{"compound": "hafnium zirconate", "space_group": "Pc", "system": "scandium–hydrogen defect pair (Sc_Hf–H_i), polar orthorhombic phase, Hf and Zr in alternate (001) planes, charge -1, spin 1/2, about C1 symmetry, nucleus: Sc with 7 O at 2.10 to 2.32 Å and 1 H at 2.36 Å, part of the defect, 3.77 Å from the atom with the most spin", "method": "DD-PBE0 on HSE06 geometries", "remark": "transition-metal guests' couplings missed their lab check; this charge is never the stable one", "scandium-45 isotropic hyperfine constant [MHz]": -3.32, "axial anisotropic part b of the scandium-45 hyperfine tensor (A∥ = a + 2b) [MHz]": -0.49}
{"compound": "α-gallium(III) nitride", "system": "scandium–vacancy defect pair (Sc_Ga–Va_Ga), charge 0, spin 3/2, about Cs symmetry, nucleus: Sc with 4 N at 1.99 to 2.11 Å, part of the defect, 4.63 Å from the atom with the most spin", "method": "r²SCAN on HSE06 geometries", "remark": "transition-metal guests' couplings missed their lab check", "scandium-45 isotropic hyperfine constant [MHz]": -0.14, "axial anisotropic part b of the scandium-45 hyperfine tensor (A∥ = a + 2b) [MHz]": 1.13}
{"compound": "baddeleyite-type hafnium dioxide", "system": "niobium–scandium defect pair (Nb_Hf–Sc_Hf), charge -1, spin 1/2, about C1 symmetry, nucleus: Sc with 7 O at 2.06 to 2.31 Å, part of the defect, 3.85 Å from the atom with the most spin", "method": "r²SCAN on HSE06 geometries", "remark": "transition-metal guests' couplings missed their lab check", "scandium-45 isotropic hyperfine constant [MHz]": 4.06, "axial anisotropic part b of the scandium-45 hyperfine tensor (A∥ = a + 2b) [MHz]": 0.80}